Computed values

With r²SCAN, we obtain for SrIr2In2 (I4/mmm) a plasma frequency of 4.4 eV, a root mean square electron velocity on the Fermi surface of 0.66 ×10⁶ m/s, a logarithmic moment ωln of the Eliashberg function of 9.4 meV, an Allen–Dynes root-mean-square phonon frequency ω2 of 12 meV, a product λ⟨ω²⟩ of electron-phonon coupling strength and mean-square phonon energy of 42 meV² and a phonon energy at which the cumulative electron-phonon coupling λ(ω) reaches half its total of 8.7 meV.